According to r²SCAN, CoB (space group Pnma) (at 5 GPa) has a T_m of 1953 K. Experiment gives CoB (orthorhombic, Pnma) at ambient pressure a melting point of 1460 °C.
According to r²SCAN, rock-salt SnTe (space group Fm-3m) (at 6 GPa) has a T_m of 1129 K. In experiments on SnTe (halite, Fm-3m) at ambient pressure, the melting point is 1080 K (maximum melting point).